First-principles data

SevenNet-0 (machine-learned potential) predicts that tetragonal Zn₂TiSe₄ in I4̄2m, No. 121 has a formation energy of -0.8 eV/atom. MS1 predicts that tetragonal Pd₂NiIn in P4/mmm, No. 123 has a formation energy of -0.3 eV/atom. LDA gives cubic K₂SrPbI₆ in Fm3̄m, No. 225 (remark: doubtful: it includes the strain energy of another functional's geometry) a formation energy of -1.5 eV/atom. r2SCAN gives monoclinic BaCF in C2/m, No. 12 a formation energy of -2.2 eV/atom. RPA@r2SCAN predicts that tetragonal BaSnCl₄ in P4/mmm, No. 123 has a formation energy of -2.0 eV/atom. RPA@PBEsol gives CoNi4Ru2Ge4 in P3m1 (remark: doubtful: it includes the strain energy of another functional's geometry) a formation energy of -0.1 eV/atom. PBEsol gives tetragonal Nb₄CrFeB₄ in P4/m, No. 83 a formation energy of -0.7 eV/atom. SevenNet-l3i5 (machine-learned potential) gives tetragonal Hf₅Mo₄Fe in P4/mmm, No. 123 a formation energy of -0.2 eV/atom. SevenNet-0+D3(BJ) (machine-learned potential) predicts that YSeF in C2/m has a formation energy of -2.9 eV/atom. BEEF-vdW gives trigonal Ta₃Ru₂CN₄ in P3m1, No. 156 a formation energy of -0.2 eV/atom. rev-vdW-DF2 gives VS2 in Fmm2 a formation energy of -1.0 eV/atom. MACE-MPA-0 (machine-learned potential) gives monoclinic Cd₂Nb₂O₇ in C2/m, No. 12 a formation energy of -2.2 eV/atom. r2SCAN predicts that tetragonal HfTiMoPd in P4mm, No. 99 has a formation energy of -0.4 eV/atom. rMS-RPBEl gives Pb5SnSe4Te2 in Pm (remark: doubtful: it includes the strain energy of another functional's geometry) a formation energy of -0.3 eV/atom. r2SCAN+D3(BJ) gives triclinic C₁₄H₁₀Bi₄ in P1̄, No. 2 a formation energy of 0.2 eV/atom. r2SCAN gives tetragonal HfZr₂Ag₃ in I4/mmm, No. 139 a formation energy of 0.0 eV/atom.